Rb2NiCl5 in I4mm, No. 107, (100)-oriented surface, film thickness 17.6 Å by HSE06 → ⟨dNN⟩ 2.522 Å, geometric slab thickness excluding atomic radii 17.25 Å, shortest interatomic distance 2.196 Å
TiCo6Al5 in Cmmm, No. 65, (010)-oriented surface, film thickness 18.1 Å by SOGGA → average DOS within approximately ±0.2 eV of the Fermi level 0.584 states/eV per atom
Fe3CoPd4Mn4Ni4 in P2/m, No. 10 by PBEsol (remark: doubtful: the cells may be in different spin or electronic states, so their differences needn't come from the stated change) → ΔH_mix relative to CoPdMnNi (R-3m) and FePdMnNi (R-3m) -44.33 meV/atom
WMo3Se4Te4, sheet by r²SCAN+D3(BJ)-ATM (remark: doubtful) → ionization energy 5.7 eV
SrSnP2O8 in C2/m, No. 12, Si atom occupying a P lattice site, substituted fraction x = 1/6 by HSE06 → a 8.235 Å, length of lattice vector b 5.289 Å, c-axis lattice parameter 7.512 Å, mean distance between the dopant and its 4 nearest neighbours 1.625 Å, per-atom volume change ΔV/V0 0.948 %
LiSr3NbO6 in R-3c, No. 167, Na atom occupying a Li lattice site, substituted fraction x = 1/4 by mBEEF (remark: doubtful: it includes the strain energy of another functional's geometry) → energy of substitution 0.4 eV
FePt2Ni in C2/m by r2SCAN → speed of sound (longitudinal, polycrystalline) 4.886 km s⁻¹, vt (polycrystal) 2.588 km s⁻¹, elastic Debye temperature θD 361.4 K
Ba2SrInO in P4/mmm, No. 123, neutral Ba vacancy defect, 40-atom cell, μi = μi(pure element) by r2SCAN → defect formation enthalpy ΔHf 1.5 eV